[rVV10] ReTiS₃Se, ultrathin sheet: D(E) averaged from about 0.2 eV below to about 0.2 eV above E_F = 0.326 states/eV per atom